DFT results

According to ωB97X-D3(BJ), the product complex of the gas-phase protolysis MnCp2 + CH3OH → Mn(CH3O)Cp + CpH (sextet) has a Mn-C distance (bond that the reaction breaks) of 2.70 Å, a Mn-C Mayer bond order (bond that the reaction breaks) of 0.39, a H-O distance (bond that the reaction breaks) of 2.21 Å, a H-O Mayer bond order (bond that the reaction breaks) of 0.02, a Mn-O distance (bond that the reaction forms) of 1.88 Å and a Mn-O Mayer bond order (bond that the reaction forms) of 0.75.